Simulation summary

compound; space group; method; remark; result
Cs2SrV4O12; P4/mmm; DFT-r2SCAN; -; splitting of the top two valence bands 0.13 eV
Ca2Pt4AgSb3; P-4m2; DFT-r2SCAN; -; "450 nm reflectance 43 %; 550 nm reflectance 45 %; 633 nm reflectance 48 %; 650 nm reflectance 50 %"
C22H20N6NiS4; P-1; r2SCAN+rVV10; -; "distance to the convex hull 255 meV/atom; E_coh per atom 4.92 eV/atom; crystal density 1.56 g cm⁻³"
Na2Pd3O7; P-1; r2SCAN shifted to the HSE06 gap; -; "refractive index at 589 nm for light polarized at 36° to b 2.25; refractive index at 589 nm for light polarized at 54° to b 2.74; 589 nm refractive index for polarization 17° off the c-axis 2.75"
Ca2Sc2Bi2S; I4/mmm; r2SCAN+rVV10; -; "S 3p orbital occupancy per atom 4.8; occupied S 3p band center relative to the Fermi level -5.94 eV"
AgSbO(SeO3)2; Cmcm; r2SCAN+rVV10; -; "main component Vzz of the EFG tensor at Ag 11.7 ×10²¹ V/m²; silver electric field gradient (EFG) asymmetry parameter 0.06; main component Vzz of the EFG tensor at Sb -11.9 ×10²¹ V/m²; antimony electric field gradient (EFG) asymmetry parameter 0.13; modulus of the antimony nuclear quadrupole coupling e²Qq/h 156 MHz; highest Sb NQR frequency 46.6 MHz"
Fe2NiGa inverse Heusler alloy; -; DFT-r2SCAN; -; formation energy -0.18 eV/atom
CsBa2PuO5; Immm; DFT-r2SCAN; -; net spin moment 0.33 Bohr magnetons per atom
Ta4CoSi; I422; DFT-r2SCAN; -; density of states at the Fermi level 0.77 per eV per atom
GaCr5S8; Cm; r2SCAN shifted to the HSE06 gap; -; "theoretical onset–gap separation (E_onset − E_gap) 0.22 eV; direct optical absorption onset E_onset at 10 μm⁻¹ 2.56 eV; coefficient of direct absorption for 589 nm light 0.00 per μm; photovoltaic efficiency limit of a 0.5 μm film from direct optical transitions 15.0 %"
C16H10CuN12; P-1; r2SCAN+rVV10; -; me* at 14° from a 37 m_0
CsSmMnBr6; P312; r2SCAN+U+rVV10 shifted to the HSE06 gap; 4f levels left out; "direct optical absorption onset E_onset at 1 μm⁻¹ 4.85 eV; theoretical onset–gap separation (E_onset − E_gap) 0.15 eV; direct optical absorption onset E_onset at 10 μm⁻¹ 5.59 eV; coefficient of direct absorption for 589 nm light 0.00 per μm; photovoltaic efficiency limit of a 0.5 μm film from direct optical transitions 0.0 %"
TlVSbI6; P312; DFT-HSE06; -; "theoretical smallest direct band-gap energy Eg,dir 2.55 eV; theoretical E_gap with SO coupling 2.19 eV"
Co3U2O8; Pnnm; DFT-HSE06; -; theoretical band gap 3.68 eV
KIn(CO3)2; R-3; DFT-r2SCAN; -; "shortest C–O bond length 1.29 Å; shortest In–O bond length 2.16 Å; shortest K–O bond length 2.71 Å"
HgPdIr2O6; Cmmm; DFT-r2SCAN; -; "450 nm reflectance 36 %; 550 nm reflectance 38 %; 633 nm reflectance 32 %; 650 nm reflectance 30 %"
RbCdTiCl6; Cc; r2SCAN+U+rVV10; -; formation energy -1.80 eV/atom
Pd5PbP; P4/mmm; DFT-r2SCAN; -; "Pd 4d orbital occupancy per atom 9.3; occupied Pd 4d band center relative to the Fermi level -3.39 eV; Pb 6s orbital occupancy per atom 1.6; occupied Pb 6s band center relative to the Fermi level -9.23 eV; Pb 6p orbital occupancy per atom 2.5; occupied Pb 6p band center relative to the Fermi level -4.09 eV"
ZrCo3As2; C2/m; DFT-r2SCAN; -; "PDOS(EF) of zirconium 4d orbitals per eV per atom of Zr 0.34; PDOS(EF) of cobalt 3d orbitals per eV per atom of Co 0.54; PDOS(EF) of arsenic 4s orbitals per eV per atom of As 0.009; PDOS(EF) of arsenic 4p orbitals per eV per atom of As 0.11"
W2Ir3B5; Imm2; DFT-r2SCAN; -; "W 5d orbital occupancy per atom 4.8; occupied W 5d band center relative to the Fermi level -4.06 eV; Ir 5d orbital occupancy per atom 7.8; occupied Ir 5d band center relative to the Fermi level -4.14 eV; B 2p orbital occupancy per atom 2.5; occupied B 2p band center relative to the Fermi level -5.45 eV"
BaYBr4; C2/c; r2SCAN+rVV10; -; "unscreened free-electron (Drude) plasma energy 1.73 eV; lowest bare plasma energy over all polarisations 0.18 eV; energy of the lowest plasmon mode 1.92 eV; transparency window width above the plasmon energy 3.67 eV; solar absorptance of an opaque sample 77 %; T_lum (film thickness 10 nm) 93 %"
Y2VO5; C2/c; r2SCAN+U shifted to the HSE06 gap; -; "refractive index extrapolated to infinite wavelength 1.93; electronic contribution to the dielectric constant 3.72; refractive index n (λ = 589 nm) 1.97; long-wavelength Δn 0.074; Δn at 589 nm 0.078; Abbe number Vd 29"
La2Rh3GaSi4; P-4m2; DFT-r2SCAN; -; "450 nm reflectance 44 %; 550 nm reflectance 45 %; 633 nm reflectance 51 %; 650 nm reflectance 51 %"
LaBi2O4Cl; P4/mmm; DFT-r2SCAN; -; "hole effective mass in the ab plane 0.98 m_0; mh* along c 1.9 m_0"